First-principles data

When a surface O atom (bonded to 2 Ga, and to Hf of the adsorbate; 0.5 Å above the adsorbate-free surface's top heavy atom) beside intact adsorbed HfCl4 on bare β-Ga<sub>2</sub>O<sub>3</sub> (010) surface (adsorbate coverage of 0.73 per nm²) is calculated with r2SCAN+rVV10 (remark: the surface is metastable, as it has a lower form; at best metastable, as a reacted form is lower; a bond of the surface opens), the shortest bond length O-Ga is 1.89 Å, the longest bond length O-Ga is 1.93 Å and the bond length O-Hf (to the adsorbate) is 2.10 Å.